Relaxed structures from a DFT study of an ordered alloy with As on 1 of 16 Ge sites in Ge (Fd-3m); neutral Ge15As cell of symmetry F-43m, in tension along [111]

They can include metastable forms, forms that only their symmetry keeps from distorting, and reference structures, such as a clean host or a free molecule. Many lattices were held, and may come from another functional.

The crystal with its guest (Ge15As), relaxed in r2SCAN with its tensile strain held at 1% and its other strains free:
{"group": "R3m", "cell": {"a": 8.056, "c": 19.978}, "sites": [["As", "3a", 0, 0, 0.001], ["Ge", "3a", 0, 0, 0.128], ["Ge", "3a", 0, 0, 0.5001], ["Ge", "3a", 0, 0, 0.6243], ["Ge", "9b", 0.001, 0.5005, 0.1247], ["Ge", "9b", 0.0019, 0.501, 0.4999], ["Ge", "9b", 0.1676, 0.3351, 0.3338], ["Ge", "9b", 0.1698, 0.3395, 0.9571]]}

The crystal with its guest (Ge15As), relaxed in r2SCAN with its tensile strain held at 2.5% and its other strains free:
{"group": "R3m", "cell": {"a": 8.031, "c": 20.274}, "sites": [["As", "3a", 0, 0, 0.9983], ["Ge", "3a", 0, 0, 0.3761], ["Ge", "3a", 0, 0, 0.4996], ["Ge", "3a", 0, 0, 0.8716], ["Ge", "9b", 0.0018, 0.5009, 0.9993], ["Ge", "9b", 0.0052, 0.5026, 0.3767], ["Ge", "9b", 0.1672, 0.3344, 0.209], ["Ge", "9b", 0.1678, 0.3356, 0.8331]]}

The crystal with its guest (Ge15As), relaxed in r2SCAN with its tensile strain held at 5% and its other strains free:
{"group": "R3m", "cell": {"a": 7.997, "c": 20.769}, "sites": [["As", "3a", 0, 0, 0.0024], ["Ge", "3a", 0, 0, 0.1287], ["Ge", "3a", 0, 0, 0.5008], ["Ge", "3a", 0, 0, 0.6234], ["Ge", "9b", 0.0011, 0.5006, 0.1238], ["Ge", "9b", 0.0026, 0.5013, 0.5007], ["Ge", "9b", 0.1677, 0.3354, 0.3344], ["Ge", "9b", 0.1685, 0.3371, 0.956]]}

The crystal with its guest (Ge15As), relaxed in r2SCAN with its tensile strain held at 7.5% and its other strains free:
{"group": "R3m", "cell": {"a": 7.975, "c": 21.263}, "sites": [["As", "3a", 0, 0, 0.0026], ["Ge", "3a", 0, 0, 0.1291], ["Ge", "3a", 0, 0, 0.501], ["Ge", "3a", 0, 0, 0.6232], ["Ge", "9b", 0.0012, 0.5006, 0.1236], ["Ge", "9b", 0.0029, 0.5015, 0.5009], ["Ge", "9b", 0.1678, 0.3355, 0.3346], ["Ge", "9b", 0.1681, 0.3362, 0.9556]]}

The crystal with its guest (Ge15As), relaxed in r2SCAN with its tensile strain held at 10% and its other strains free:
{"group": "R3m", "cell": {"a": 7.954, "c": 21.758}, "sites": [["As", "3a", 0, 0, 0.0018], ["Ge", "3a", 0, 0, 0.1291], ["Ge", "3a", 0, 0, 0.5013], ["Ge", "3a", 0, 0, 0.6232], ["Ge", "9b", 0.0013, 0.5007, 0.1235], ["Ge", "9b", 0.003, 0.5015, 0.501], ["Ge", "9b", 0.1678, 0.3356, 0.3348], ["Ge", "9b", 0.168, 0.3361, 0.9555]]}

The crystal with its guest (Ge15As), relaxed in r2SCAN with its tensile strain held at 12.5% and its other strains free:
{"group": "R3m", "cell": {"a": 7.938, "c": 22.252}, "sites": [["As", "3a", 0, 0, 0.9983], ["Ge", "3a", 0, 0, 0.377], ["Ge", "3a", 0, 0, 0.499], ["Ge", "3a", 0, 0, 0.8699], ["Ge", "9b", 0.0023, 0.5011, 0.3777], ["Ge", "9b", 0.0026, 0.5013, 0.9987], ["Ge", "9b", 0.1673, 0.3347, 0.2098], ["Ge", "9b", 0.1685, 0.3369, 0.8323]]}

The crystal with its guest (Ge15As), relaxed in r2SCAN with its tensile strain held at 15% and its other strains free:
{"group": "R3m", "cell": {"a": 7.927, "c": 22.747}, "sites": [["As", "3a", 0, 0, 0.9993], ["Ge", "3a", 0, 0, 0.377], ["Ge", "3a", 0, 0, 0.4993], ["Ge", "3a", 0, 0, 0.8687], ["Ge", "9b", 0.0022, 0.5011, 0.3776], ["Ge", "9b", 0.0028, 0.5014, 0.999], ["Ge", "9b", 0.1673, 0.3347, 0.2096], ["Ge", "9b", 0.1688, 0.3375, 0.8323]]}

The crystal with its guest (Ge15As), relaxed in r2SCAN with its tensile strain held at 20% and its other strains free:
{"group": "R3m", "cell": {"a": 7.899, "c": 23.736}, "sites": [["As", "3a", 0, 0, 0.0019], ["Ge", "3a", 0, 0, 0.3772], ["Ge", "3a", 0, 0, 0.4999], ["Ge", "3a", 0, 0, 0.8636], ["Ge", "9b", 0.0014, 0.5007, 0.3778], ["Ge", "9b", 0.003, 0.5015, 0.0008], ["Ge", "9b", 0.1674, 0.3349, 0.2088], ["Ge", "9b", 0.17, 0.3399, 0.8318]]}

The crystal with its guest (Ge15As), relaxed in r2SCAN with its tensile strain held at 22.5% and its other strains free:
{"group": "R3m", "cell": {"a": 7.917, "c": 24.23}, "sites": [["As", "3a", 0, 0, 0.9917], ["Ge", "3a", 0, 0, 0.1482], ["Ge", "3a", 0, 0, 0.5029], ["Ge", "3a", 0, 0, 0.6196], ["Ge", "9b", 0.0026, 0.5013, 0.1291], ["Ge", "9b", 0.0103, 0.5051, 0.5049], ["Ge", "9b", 0.1672, 0.3344, 0.9519], ["Ge", "9b", 0.1681, 0.3361, 0.3266]]}

The crystal with its guest (Ge15As), relaxed in r2SCAN with its tensile strain held at 17.5% and its other strains free:
{"group": "R3m", "cell": {"a": 7.912, "c": 23.241}, "sites": [["As", "3a", 0, 0, 0.9994], ["Ge", "3a", 0, 0, 0.1332], ["Ge", "3a", 0, 0, 0.5007], ["Ge", "3a", 0, 0, 0.6232], ["Ge", "9b", 0.0017, 0.5008, 0.1241], ["Ge", "9b", 0.0052, 0.5026, 0.5012], ["Ge", "9b", 0.1676, 0.3353, 0.9555], ["Ge", "9b", 0.168, 0.3361, 0.3337]]}

The crystal with its guest (Ge15As), relaxed in PBEsol with its tensile strain held at 1% and its other strains free:
{"group": "R3m", "cell": {"a": 8.04, "c": 19.947}, "sites": [["As", "3a", 0, 0, 0.9991], ["Ge", "3a", 0, 0, 0.3758], ["Ge", "3a", 0, 0, 0.4998], ["Ge", "3a", 0, 0, 0.8721], ["Ge", "9b", 0.0021, 0.5011, 0.9993], ["Ge", "9b", 0.0066, 0.5033, 0.3763], ["Ge", "9b", 0.1672, 0.3345, 0.2086], ["Ge", "9b", 0.1678, 0.3355, 0.8335]]}

The crystal with its guest (Ge15As), relaxed in PBEsol with its tensile strain held at 2.5% and its other strains free:
{"group": "R3m", "cell": {"a": 8.019, "c": 20.244}, "sites": [["As", "3a", 0, 0, 0.0018], ["Ge", "3a", 0, 0, 0.1283], ["Ge", "3a", 0, 0, 0.5005], ["Ge", "3a", 0, 0, 0.6238], ["Ge", "9b", 0.0012, 0.5006, 0.1242], ["Ge", "9b", 0.0026, 0.5013, 0.5002], ["Ge", "9b", 0.1677, 0.3354, 0.3342], ["Ge", "9b", 0.1694, 0.3388, 0.9566]]}

The crystal with its guest (Ge15As), relaxed in PBEsol with its tensile strain held at 5% and its other strains free:
{"group": "R3m", "cell": {"a": 7.982, "c": 20.737}, "sites": [["As", "3a", 0, 0, 0.9974], ["Ge", "3a", 0, 0, 0.3769], ["Ge", "3a", 0, 0, 0.4992], ["Ge", "3a", 0, 0, 0.8715], ["Ge", "9b", 0.0023, 0.5011, 0.9988], ["Ge", "9b", 0.0041, 0.502, 0.3773], ["Ge", "9b", 0.1672, 0.3344, 0.2097], ["Ge", "9b", 0.1681, 0.3362, 0.8325]]}

The crystal with its guest (Ge15As), relaxed in PBEsol with its tensile strain held at 7.5% and its other strains free:
{"group": "R3m", "cell": {"a": 7.95, "c": 21.231}, "sites": [["As", "3a", 0, 0, 0.997], ["Ge", "3a", 0, 0, 0.3772], ["Ge", "3a", 0, 0, 0.4989], ["Ge", "3a", 0, 0, 0.8712], ["Ge", "9b", 0.0024, 0.5012, 0.9986], ["Ge", "9b", 0.003, 0.5015, 0.3777], ["Ge", "9b", 0.1673, 0.3345, 0.21], ["Ge", "9b", 0.1683, 0.3366, 0.8322]]}

The crystal with its guest (Ge15As), relaxed in PBEsol with its tensile strain held at 10% and its other strains free:
{"group": "R3m", "cell": {"a": 7.931, "c": 21.725}, "sites": [["As", "3a", 0, 0, 0.9973], ["Ge", "3a", 0, 0, 0.3773], ["Ge", "3a", 0, 0, 0.4987], ["Ge", "3a", 0, 0, 0.8709], ["Ge", "9b", 0.0025, 0.5012, 0.9984], ["Ge", "9b", 0.0026, 0.5013, 0.3779], ["Ge", "9b", 0.1673, 0.3347, 0.2101], ["Ge", "9b", 0.1684, 0.3368, 0.8321]]}

The crystal with its guest (Ge15As), relaxed in PBEsol with its tensile strain held at 12.5% and its other strains free:
{"group": "R3m", "cell": {"a": 7.913, "c": 22.219}, "sites": [["As", "3a", 0, 0, 0.9977], ["Ge", "3a", 0, 0, 0.3774], ["Ge", "3a", 0, 0, 0.4987], ["Ge", "3a", 0, 0, 0.8705], ["Ge", "9b", 0.0023, 0.5011, 0.3779], ["Ge", "9b", 0.0027, 0.5014, 0.9984], ["Ge", "9b", 0.1673, 0.3346, 0.2102], ["Ge", "9b", 0.1686, 0.3372, 0.832]]}

The crystal with its guest (Ge15As), relaxed in PBEsol with its tensile strain held at 15% and its other strains free:
{"group": "R3m", "cell": {"a": 7.889, "c": 22.712}, "sites": [["As", "3a", 0, 0, 0.0019], ["Ge", "3a", 0, 0, 0.1299], ["Ge", "3a", 0, 0, 0.5013], ["Ge", "3a", 0, 0, 0.6224], ["Ge", "9b", 0.0013, 0.5007, 0.123], ["Ge", "9b", 0.0042, 0.5021, 0.5015], ["Ge", "9b", 0.1676, 0.3353, 0.9553], ["Ge", "9b", 0.1681, 0.3363, 0.335]]}

The crystal with its guest (Ge15As), relaxed in PBEsol with its tensile strain held at 17.5% and its other strains free:
{"group": "R3m", "cell": {"a": 7.869, "c": 23.206}, "sites": [["As", "3a", 0, 0, 0.9992], ["Ge", "3a", 0, 0, 0.3777], ["Ge", "3a", 0, 0, 0.4987], ["Ge", "3a", 0, 0, 0.8686], ["Ge", "9b", 0.0014, 0.5007, 0.3781], ["Ge", "9b", 0.0031, 0.5015, 0.9988], ["Ge", "9b", 0.1674, 0.3348, 0.2102], ["Ge", "9b", 0.1692, 0.3384, 0.8314]]}

The crystal with its guest (Ge15As), relaxed in PBEsol with its tensile strain held at 20% and its other strains free:
{"group": "R3m", "cell": {"a": 7.847, "c": 23.7}, "sites": [["As", "3a", 0, 0, 0.0014], ["Ge", "3a", 0, 0, 0.3782], ["Ge", "3a", 0, 0, 0.4985], ["Ge", "3a", 0, 0, 0.8654], ["Ge", "9b", 0.0015, 0.5008, 0.3785], ["Ge", "9b", 0.003, 0.5015, 0.0004], ["Ge", "9b", 0.1673, 0.3347, 0.2094], ["Ge", "9b", 0.17, 0.3399, 0.8305]]}

The crystal with its guest (Ge15As), relaxed in PBEsol with its tensile strain held at 22.5% and its other strains free:
{"group": "R3m", "cell": {"a": 7.851, "c": 24.194}, "sites": [["As", "3a", 0, 0, 0.0056], ["Ge", "3a", 0, 0, 0.3809], ["Ge", "3a", 0, 0, 0.4963], ["Ge", "3a", 0, 0, 0.8574], ["Ge", "9b", 0.0005, 0.5002, 0.3811], ["Ge", "9b", 0.0029, 0.5015, 0.0043], ["Ge", "9b", 0.1678, 0.3355, 0.2065], ["Ge", "9b", 0.1714, 0.3427, 0.828]]}

The crystal with its guest (Ge15As), relaxed in PBEsol with its tensile strain held at 18.55% and its other strains free:
{"group": "R3m", "cell": {"a": 7.866, "c": 23.413}, "sites": [["As", "3a", 0, 0, 0.9997], ["Ge", "3a", 0, 0, 0.1329], ["Ge", "3a", 0, 0, 0.5014], ["Ge", "3a", 0, 0, 0.622], ["Ge", "9b", 0.0013, 0.5007, 0.1235], ["Ge", "9b", 0.0057, 0.5029, 0.5023], ["Ge", "9b", 0.1675, 0.3349, 0.9551], ["Ge", "9b", 0.1682, 0.3364, 0.3337]]}

The crystal with its guest (Ge15As), relaxed in RPBE with its tensile strain held at 1% and its other strains free:
{"group": "R3m", "cell": {"a": 8.259, "c": 20.484}, "sites": [["As", "3a", 0, 0, 0.0008], ["Ge", "3a", 0, 0, 0.1278], ["Ge", "3a", 0, 0, 0.5002], ["Ge", "3a", 0, 0, 0.6243], ["Ge", "9b", 0.0013, 0.5006, 0.1248], ["Ge", "9b", 0.0023, 0.5012, 0.4997], ["Ge", "9b", 0.1677, 0.3354, 0.334], ["Ge", "9b", 0.1695, 0.3391, 0.9571]]}

The crystal with its guest (Ge15As), relaxed in RPBE with its tensile strain held at 2.5% and its other strains free:
{"group": "R3m", "cell": {"a": 8.23, "c": 20.789}, "sites": [["As", "3a", 0, 0, 0.9986], ["Ge", "3a", 0, 0, 0.376], ["Ge", "3a", 0, 0, 0.4995], ["Ge", "3a", 0, 0, 0.8721], ["Ge", "9b", 0.0021, 0.5011, 0.9991], ["Ge", "9b", 0.0049, 0.5024, 0.3766], ["Ge", "9b", 0.1673, 0.3347, 0.2089], ["Ge", "9b", 0.168, 0.3359, 0.8333]]}

The crystal with its guest (Ge15As), relaxed in RPBE with its tensile strain held at 5% and its other strains free:
{"group": "R3m", "cell": {"a": 8.198, "c": 21.296}, "sites": [["As", "3a", 0, 0, 0.9982], ["Ge", "3a", 0, 0, 0.3767], ["Ge", "3a", 0, 0, 0.4994], ["Ge", "3a", 0, 0, 0.872], ["Ge", "9b", 0.0027, 0.5014, 0.9988], ["Ge", "9b", 0.0041, 0.5021, 0.377], ["Ge", "9b", 0.1672, 0.3343, 0.2093], ["Ge", "9b", 0.168, 0.336, 0.8328]]}

The crystal with its guest (Ge15As), relaxed in RPBE with its tensile strain held at 7.5% and its other strains free:
{"group": "R3m", "cell": {"a": 8.176, "c": 21.803}, "sites": [["As", "3a", 0, 0, 0.9981], ["Ge", "3a", 0, 0, 0.3767], ["Ge", "3a", 0, 0, 0.4989], ["Ge", "3a", 0, 0, 0.8716], ["Ge", "9b", 0.0026, 0.5013, 0.9985], ["Ge", "9b", 0.0033, 0.5016, 0.3774], ["Ge", "9b", 0.1673, 0.3346, 0.2096], ["Ge", "9b", 0.1682, 0.3363, 0.8327]]}

The crystal with its guest (Ge15As), relaxed in RPBE with its tensile strain held at 10% and its other strains free:
{"group": "R3m", "cell": {"a": 8.147, "c": 22.31}, "sites": [["As", "3a", 0, 0, 0.0017], ["Ge", "3a", 0, 0, 0.1288], ["Ge", "3a", 0, 0, 0.5009], ["Ge", "3a", 0, 0, 0.623], ["Ge", "9b", 0.0012, 0.5006, 0.1236], ["Ge", "9b", 0.0032, 0.5016, 0.5008], ["Ge", "9b", 0.1681, 0.3362, 0.9558], ["Ge", "9b", 0.1681, 0.3362, 0.3349]]}

The crystal with its guest (Ge15As), relaxed in RPBE with its tensile strain held at 12.5% and its other strains free:
{"group": "R3m", "cell": {"a": 8.135, "c": 22.817}, "sites": [["As", "3a", 0, 0, 0.001], ["Ge", "3a", 0, 0, 0.1296], ["Ge", "3a", 0, 0, 0.5009], ["Ge", "3a", 0, 0, 0.6232], ["Ge", "9b", 0.0014, 0.5007, 0.1237], ["Ge", "9b", 0.0038, 0.5019, 0.5008], ["Ge", "9b", 0.1679, 0.3359, 0.956], ["Ge", "9b", 0.1681, 0.3363, 0.3347]]}

The crystal with its guest (Ge15As), relaxed in RPBE with its tensile strain held at 15% and its other strains free:
{"group": "R3m", "cell": {"a": 8.123, "c": 23.324}, "sites": [["As", "3a", 0, 0, 0.0003], ["Ge", "3a", 0, 0, 0.1312], ["Ge", "3a", 0, 0, 0.5006], ["Ge", "3a", 0, 0, 0.6232], ["Ge", "9b", 0.0014, 0.5007, 0.1237], ["Ge", "9b", 0.0046, 0.5023, 0.5008], ["Ge", "9b", 0.1677, 0.3353, 0.956], ["Ge", "9b", 0.1682, 0.3365, 0.3343]]}

The crystal with its guest (Ge15As), relaxed in RPBE with its tensile strain held at 20% and its other strains free:
{"group": "R3m", "cell": {"a": 8.101, "c": 24.338}, "sites": [["As", "3a", 0, 0, 0.9946], ["Ge", "3a", 0, 0, 0.1423], ["Ge", "3a", 0, 0, 0.5014], ["Ge", "3a", 0, 0, 0.6218], ["Ge", "9b", 0.0027, 0.5013, 0.1263], ["Ge", "9b", 0.0089, 0.5045, 0.5029], ["Ge", "9b", 0.1671, 0.3343, 0.954], ["Ge", "9b", 0.1682, 0.3363, 0.3302]]}

The crystal with its guest (Ge15As), relaxed in RPBE with its tensile strain held at 18.75% and its other strains free:
{"group": "R3m", "cell": {"a": 8.099, "c": 24.084}, "sites": [["As", "3a", 0, 0, 0.9975], ["Ge", "3a", 0, 0, 0.1362], ["Ge", "3a", 0, 0, 0.5008], ["Ge", "3a", 0, 0, 0.6228], ["Ge", "9b", 0.0019, 0.501, 0.1247], ["Ge", "9b", 0.0067, 0.5033, 0.5017], ["Ge", "9b", 0.1673, 0.3345, 0.9553], ["Ge", "9b", 0.1682, 0.3365, 0.3325]]}

The crystal with its guest (Ge15As), relaxed in RPBE with its tensile strain held at 17.5% and its other strains free:
{"group": "R3m", "cell": {"a": 8.105, "c": 23.831}, "sites": [["As", "3a", 0, 0, 0.9987], ["Ge", "3a", 0, 0, 0.1342], ["Ge", "3a", 0, 0, 0.5007], ["Ge", "3a", 0, 0, 0.623], ["Ge", "9b", 0.0017, 0.5008, 0.1242], ["Ge", "9b", 0.0059, 0.5029, 0.5013], ["Ge", "9b", 0.1674, 0.3348, 0.9556], ["Ge", "9b", 0.1682, 0.3365, 0.3333]]}
